{"formula": "amorphous Si3N4 with 4.3 NH2 and 4.3 NH per nm²", "case": "reaction [C9H21NO3Si]H* + Hf(NMe2)4 → [C9H21NO3Si]Hf(NMe2)3* + HNMe2 (Hf(NMe2)4 = tetrakis(dimethylamido)hafnium) at a full inhibitor layer of (3-aminopropyl)triethoxysilane (bound by APTES → SiC9H22NO3* + H*; 1.7 per nm²), less one molecule per cell,, 1.16 nm² cell", "xc": "r²SCAN+rVV10", "remark": "one patch of a glass that a learned potential made; the slab has a lower form", "Bader charge of the reacting H atom at the transition state [e]": 0.47, "Bader charge of the reacting Hf atom at the transition state [e]": 2.43}
{"formula": "amorphous SiO2 surface with an OH density of 4.1 nm⁻²", "case": "reaction O-H* + GaMe3 → O-GaMe2* + CH4 (GaMe3 = trimethylgallium) at a full inhibitor layer of (dimethylamino)trimethylsilane (bound by SiMe3(NMe2) + H* → SiC3H9* + C2H7N; 2.8 per nm²), 1.45 nm² supercell", "xc": "rev-vdW-DF2//r²SCAN+rVV10", "remark": "not checked against measurements; one patch of a glass that a learned potential made; the slab has a lower form", "TS energy relative to separated reactants [eV]": 1.21, "energy barrier with respect to the adsorbed state [eV]": 1.61, "shift of the transition-state energy by the inhibitor, inhibited less uninhibited surface, each at its best site [eV]": 1.54, "reaction energy to the adsorbed products, relative to the separated reactants [eV]": -0.35, "reaction energy to the fully separated products, referenced to the separated reactants [eV]": -0.79}
{"formula": "Mo(110) (clean surface)", "case": "AlCl3 adsorbed, 1.12 nm² supercell", "xc": "transition-state theory on optB88-vdW//r²SCAN+rVV10", "remark": "not checked against measurements", "Arrhenius activation energy of molecular desorption at 250 °C [eV]": 2.52, "decadic logarithm of the molecular desorption rate constant in s⁻¹ at 150 °C": -13.8, "decadic logarithm of the molecular desorption rate constant in s⁻¹ at 250 °C": -8.0, "decadic logarithm of the molecular desorption rate constant in s⁻¹ at 350 °C": -4.1, "decadic logarithm of the molecular desorption rate constant in s⁻¹ at 450 °C": -1.3}
{"formula": "dimerized Si(100)-(2×1) slab bearing one NH2 per dimer along one side of the row and one H per dimer along the other", "case": "reaction Ru(tmm)(CO)3 → Ru(tmm)(CO)2* + CO (Ru(tmm)(CO)3 = tricarbonyl(trimethylenemethane)ruthenium), in-plane cell area 1.18 nm², pressure of the gas 10 Pa", "xc": "transition-state theory on optB88-vdW//r²SCAN+rVV10", "remark": "r2SCAN+rVV10 missed its lab check on sticking probabilities", "log₁₀ of the net reaction rate per surface site (s⁻¹) at 150 °C, side reactions ignored": -12.5, "log₁₀ of the net reaction rate per surface site (s⁻¹) at 250 °C, side reactions ignored": -10.1, "log₁₀ of the net reaction rate per surface site (s⁻¹) at 350 °C, side reactions ignored": -8.5, "log₁₀ of the net reaction rate per surface site (s⁻¹) at 450 °C, side reactions ignored": -7.3}
{"formula": "bare Ir(111)", "case": "reaction RuCp2 → C10H9Ru* + H* (by C-H scission; RuCp2 = bis(cyclopentadienyl)ruthenium), 1.02 nm² cell", "xc": "r²SCAN+rVV10", "remark": "not checked against measurements", "E(adsorbed products) − E(separated reactants), with the surface annealed [eV]": -2.41}
{"formula": "W(110) (clean surface)", "case": "reaction MoO2(acac)2 → MoO(acac)2* + O* (MoO2(acac)2 = bis(acetylacetonato)dioxomolybdenum) at a full inhibitor layer of (dimethylamino)trimethylsilane (bound by SiMe3(NMe2) → SiC5H14N* + ½ H2; 2.0 per nm²), in-plane cell area 1.48 nm², pressure of the gas 10 Pa", "xc": "transition-state theory on r²SCAN+rVV10", "remark": "not checked against measurements; the inhibitors move aside, over an unknown barrier; with estimated vibrations", "log₁₀ of the net reaction rate per surface site (s⁻¹) at 150 °C, side reactions ignored": 4.1, "log₁₀ of the net reaction rate per surface site (s⁻¹) at 250 °C, side reactions ignored": 4.1, "log₁₀ of the net reaction rate per surface site (s⁻¹) at 350 °C, side reactions ignored": 3.9}
{"formula": "Cu(110) (clean surface)", "case": "reaction MoCl5 → MoCl4* + Cl* at a full inhibitor layer of aniline (bound by aniline → C6H6N* + ½ H2; 3.7 per nm²), less one molecule per cell,, 1.08 nm² supercell", "xc": "rev-vdW-DF2//r²SCAN+rVV10", "remark": "not checked against measurements; other bonds change too; the inhibitors move aside, over an unknown barrier", "TS energy relative to separated reactants [eV]": -2.75, "energy barrier with respect to the adsorbed state [eV]": 0.24, "shift of the transition-state energy by the inhibitor, inhibited less uninhibited surface, each at its best site [eV]": 0.87, "reaction energy to the adsorbed products, relative to the separated reactants [eV]": -2.87}
{"formula": "(2×2) oxygen-covered Ru(0001) surface (¼ ML in threefold hcp sites)", "case": "MoCl5 adsorbed, in-plane cell area 1.01 nm², pressure of the gas 10 Pa", "xc": "transition-state theory on optB88-vdW//r²SCAN+rVV10", "remark": "not checked against measurements", "log10 of the equilibrium fractional coverage by the intact molecule at 250 °C, ignoring reactions": 0.0}
{"formula": "amorphous Al2O3 with 7.2 OH per nm²", "case": "reaction Mo(CO)6 → Mo(CO)5* + CO at a full inhibitor layer of octylphosphonic acid (bound by OctPO3H2 → OctPO3H2*; 4.5 per nm²), less one molecule per cell,, 1.11 nm² cell", "xc": "HSE06-D3(BJ)//r²SCAN+rVV10", "remark": "not checked against measurements; a higher saddle may lie on the way; an unconfirmed saddle; one patch of a glass that a learned potential made; the reference layer relaxed to a lower form; the slab has a lower form", "TS energy relative to separated reactants [eV]": 1.97, "energy barrier with respect to the adsorbed state [eV]": 2.59}
{"formula": "amorphous HfO2 with 6.7 OH per nm²", "case": "reaction O-H* + Hf(NMe2)4 → O-Hf(NMe2)3* + HNMe2 (Hf(NMe2)4 = tetrakis(dimethylamido)hafnium) at a full inhibitor layer of 1-octanethiol (bound by OctSH + OH* → C8H17S* + H2O; 4.2 per nm²), 1.19 nm² cell, gas at 10 Pa", "xc": "transition-state theory on ωB97M-V//r²SCAN+rVV10", "remark": "not checked against measurements; from a constrained structure, not a true saddle; one patch of a glass that a learned potential made; the final products' energy is unknown; with estimated vibrations", "log₁₀ of the net reaction rate per surface site (s⁻¹) at 150 °C, side reactions ignored": -56.1, "log₁₀ of the net reaction rate per surface site (s⁻¹) at 250 °C, side reactions ignored": -46.5, "log₁₀ of the net reaction rate per surface site (s⁻¹) at 350 °C, side reactions ignored": -39.8}
{"formula": "uncovered Cu(111) compared with a SiOCH surrogate, methylated amorphous SiO2 carrying 2.8 Si-bound CH3 and 1.4 OH per nm²", "case": "initial uptake of dicarbonyl(cyclopentadienyl)(ethyl)ruthenium with no inhibitor, precursor partial pressure 10 Pa", "xc": "transition-state theory on rev-vdW-DF2//r²SCAN+rVV10 (no better than guessing on published processes)", "remark": "this method missed its lab check on sticking probabilities; first steps on ideal surfaces, not a film's selectivity; one patch of a glass that a learned potential made; the limits are for a further step that takes 1 s or no time; the slab may have a lower form; this approach missed its lab check on selectivity; uptake on Cu(111) may be too low", "minimum log10 ratio of the uptake rate on Cu(111) to that on SiOCH at 150 °C": 5.5, "minimum log10 ratio of the uptake rate on Cu(111) to that on SiOCH at 250 °C": 3.8, "minimum log10 ratio of the uptake rate on Cu(111) to that on SiOCH at 350 °C": 1.8}
{"formula": "bare TiN(100)", "case": "reaction ZrCp(NMe2)3 → Zr(C5H5)(NMe2)2* + NMe2* (ZrCp(NMe2)3 = (cyclopentadienyl)tris(dimethylamido)zirconium) at a full inhibitor layer of aniline (bound by aniline → C6H6N* + ½ H2; 4.5 per nm²), 1.78 nm² cell, gas at 10 Pa", "xc": "transition-state theory on r²SCAN+rVV10", "remark": "not checked against measurements; from a constrained structure, not a true saddle; its electronic state is in doubt; the inhibitors move aside, over an unknown barrier; with estimated vibrations", "Arrhenius activation energy for reaction from the adsorbed state (250 °C) [eV]": 4.77, "log10 of the forward prefactor in s⁻¹ at 250 °C, with the adsorbed state as the initial state": 8.1, "lg(k/s⁻¹) for the reaction starting from the adsorbed state, 250 °C": -37.9}
{"formula": "GaN(0001) with every outermost Ga atom capped, 75% by OH and 25% by H2O", "case": "tetrakis(dimethylamido)hafnium adsorbed, in-plane cell area 1.05 nm², pressure of the gas 10 Pa", "xc": "transition-state theory on optB88-vdW//r²SCAN+rVV10", "remark": "not checked against measurements; a lower, reacted state exists; the polar slab has an unscreened field; the slab has a lower form", "log10 of the equilibrium fractional coverage by the intact molecule at 250 °C, ignoring reactions": -8.3}
{"formula": "wurtzite CoO(0001) with 5.7 bridging OH per nm² (a model of cobalt's native oxide)", "case": "tetrakis(dimethylamido)hafnium adsorbed on a full inhibitor layer of 3-hexyne (bound by hexyne + H* → C6H11*; 2.8 per nm²), less one molecule per cell,, 1.40 nm² cell, gas at 10 Pa", "xc": "transition-state theory on HSE06-D3(BJ)//r²SCAN+rVV10", "remark": "not checked against measurements; it binds more strongly between the inhibitors; rates may be too high at low temperature; with estimated vibrations", "log10 of the equilibrium fractional coverage by the intact molecule at 250 °C, ignoring reactions": -7.0}
{"formula": "Co(0001) (clean surface)", "case": "reaction [C4H9O3P]H* + MoCl5 → [C4H9O3P]MoCl4* + HCl at a full inhibitor layer of butylphosphonic acid (bound by BuPO3H2 → PC4H10O3* + ½ H2; 5.4 per nm²), less one molecule per cell,, 1.47 nm² supercell", "xc": "r²SCAN+rVV10", "remark": "not checked against measurements; its electronic state is in doubt", "reaction energy to the adsorbed products, relative to the separated reactants [eV]": -1.26}
{"formula": "model native oxide of Mo: a-MoO3, 4.1 OH nm⁻²", "case": "reaction Ru(EtCp)2 → C14H17Ru* + H* (by C-H scission; Ru(EtCp)2 = bis(ethylcyclopentadienyl)ruthenium) at a full inhibitor layer of bis(dimethylamino)dimethylsilane (bound by SiMe2(NMe2)2 + H* → SiC4H12N* + C2H7N; 2.0 per nm²), 1.46 nm² supercell", "xc": "HSE06-D3(BJ)//r²SCAN+rVV10", "remark": "not checked against measurements; one patch of a glass that a learned potential made", "reaction energy to the adsorbed products, relative to the separated reactants [eV]": -0.27}
{"formula": "product state of O-H* + Ru(dmpd)2 → O-Ru(dmpd)* + Hdmpd on amorphous TiO2 with 4.1 OH per nm²", "case": "reaction Ru(dmpd)* + H2 → RuH* + Hdmpd, 1.46 nm² supercell", "xc": "rev-vdW-DF2//r²SCAN+rVV10", "remark": "not checked against measurements; one patch of a glass that a learned potential made; the precursor's own reaction is doubtful", "energy barrier with respect to the adsorbed state [eV]": 0.30, "TS energy relative to separated reactants [eV]": -0.07, "reaction energy to the adsorbed products, relative to the separated reactants [eV]": -0.31, "reaction energy to the fully separated products, referenced to the separated reactants [eV]": 2.97, "energy of desorption of the volatile product [eV]": 3.28}
{"formula": "bare C54-TiSi2(001)", "case": "tetrakis(dimethylamido)hafnium adsorbed on a full inhibitor layer of (dimethylamino)trimethylsilane (bound by SiMe3(NMe2) → SiC3H9* + C2H6N*; 1.3 per nm²), less one molecule per cell,, 1.57 nm² cell", "xc": "transition-state theory on r²SCAN+rVV10", "remark": "not checked against measurements; the slab has a lower form; with estimated vibrations", "Arrhenius activation energy of molecular desorption at 250 °C [eV]": 3.19, "decadic logarithm of the molecular desorption rate constant in s⁻¹ at 150 °C": -14.0, "decadic logarithm of the molecular desorption rate constant in s⁻¹ at 250 °C": -6.7, "decadic logarithm of the molecular desorption rate constant in s⁻¹ at 350 °C": -1.8}
{"formula": "disordered RuO2 layer on Ru(0001), with 3.8 OH per nm² (a model of ruthenium's native oxide)", "case": "(cyclopentadienyl)trimethoxohafnium adsorbed, 1.57 nm² cell", "xc": "transition-state theory on rev-vdW-DF2//r²SCAN+rVV10", "remark": "not checked against measurements; includes a change of the surface's moments; includes a rearrangement of the surface; its electronic state is in doubt; one patch of a glass that a learned potential made", "Arrhenius activation energy of molecular desorption at 250 °C [eV]": 1.87, "decadic logarithm of the molecular desorption rate constant in s⁻¹ at 150 °C": 0.8, "decadic logarithm of the molecular desorption rate constant in s⁻¹ at 250 °C": 5.1, "decadic logarithm of the molecular desorption rate constant in s⁻¹ at 350 °C": 7.9, "decadic logarithm of the molecular desorption rate constant in s⁻¹ at 450 °C": 10.0}
{"formula": "hydroxylated hexagonal La2O3(0001), with 10.0 OH per nm²", "case": "reaction [C6H6N]* + HfCl4 → Cl* + [C6H6N]HfCl3 at a full inhibitor layer of aniline (bound by aniline + OH* → C6H6N* + H2O; 3.3 per nm²), less one molecule per cell,, 1.20 nm² cell, gas at 10 Pa", "xc": "transition-state theory on ωB97M-V//r²SCAN+rVV10", "remark": "not checked against measurements; from a constrained structure, not a true saddle; the constraint may raise the top; the products lie above the transition state; the slab has a lower form; the surface has many forms, and lower ones may exist; with estimated vibrations", "lg(k/s⁻¹) for the reaction starting from the adsorbed state, 250 °C": 8.0}
{"formula": "Pt(111) (clean surface)", "case": "reaction MoO2Cl2 → MoO2Cl* + Cl* at a full inhibitor layer of acetic acid (bound by AcOH → C2H3O2* + ½ H2; 7.2 per nm²), less one molecule per cell,, in-plane cell area 1.67 nm², pressure of the gas 10 Pa", "xc": "transition-state theory on optB88-vdW//r²SCAN+rVV10", "remark": "not checked against measurements; an inhibitor lifts off the surface, over an unknown barrier; from a constrained structure, not a true saddle; includes a rearrangement of the surface; the inhibitors move aside, over an unknown barrier; the top may be a constrained point on the way into the layer; with estimated vibrations", "Arrhenius activation energy for reaction from the adsorbed state (400 °C) [eV]": 0.23, "lg(k/s⁻¹) for the reaction starting from the adsorbed state, 400 °C": 10.9, "log10 of the reverse rate constant in s⁻¹ at 400 °C": 11.6, "log₁₀ of the forward reaction rate per surface site (s⁻¹) at 400 °C, back reaction ignored": 3.5}
{"formula": "hydroxylated wurtzite ZnO(0001), with 5.6 bridging OH per nm²", "case": "reaction MoO2Cl2 → MoO2Cl* + Cl* at a full inhibitor layer of (dimethylamino)trimethylsilane (bound by SiMe3(NMe2) + H* → SiC3H9* + C2H7N; 2.8 per nm²), 1.44 nm² cell, gas at 10 Pa", "xc": "transition-state theory on HSE06-D3(BJ)//r²SCAN+rVV10", "remark": "not checked against measurements; from a constrained structure, not a true saddle; the polar slab has an unscreened field; the top may be a constrained point on the way into the layer; with estimated vibrations", "Arrhenius activation energy for reaction from the adsorbed state (400 °C) [eV]": 0.47, "lg(k/s⁻¹) for the reaction starting from the adsorbed state, 400 °C": 7.7, "log₁₀ of the forward reaction rate per surface site (s⁻¹) at 400 °C, back reaction ignored": -2.9}
{"formula": "clean CoSi2(111) terminated by a Si-Co-Si trilayer", "case": "reaction [C6H6N]* + MoCl5 → Cl* + [C6H6N]MoCl4 at a full inhibitor layer of aniline (bound by aniline → C6H6N* + H*; 3.6 per nm²), 1.10 nm² supercell", "xc": "rev-vdW-DF2//r²SCAN+rVV10", "remark": "not checked against measurements; an unconfirmed saddle", "TS energy relative to separated reactants [eV]": 0.82}